At the WC level, the (110) face of chalcopyrite Ga0.5Al0.5As (d_slab = 18.0 Å) shows an ionization energy of 5.12 eV.

According to PBEsol, the (10-10) surface of Cd3SSeTe (P63mc) (3.8 Å film) has an ionization energy of 5.24 eV.

At the HSE06 level, the (11-20) face of LuBiO3 (R3c, No. 161) (d_slab = 11.8 Å) shows an ionization energy of 6.47 eV.

According to LDA, an ultrathin sheet of InSiTe3 (P-31m, No. 162) (2 layers thick) has an ionization energy of 5.37 eV.

At the HSE06 level, the (11-20) face of Rb2K2BeAs2 (R-3m, No. 166) (d_slab = 5.7 Å) shows an ionization energy of 2.13 eV.

At the HSE06+D3 level, an ultrathin sheet of silicon ditelluride (SiTe2) (P21/c, No. 14) (1-layer slab) shows an ionization energy of 5.60 eV.

According to PBEsol, the (100) face of CdHg2S3 (I-4m2, No. 119) (d_slab = 4.1 Å) has an ionization energy of 5.63 eV.

According to PBEsol, the (11-20) face of In5N3P2 (R3m, No. 160) (d_slab = 5.6 Å) has an ionization energy of 5.09 eV.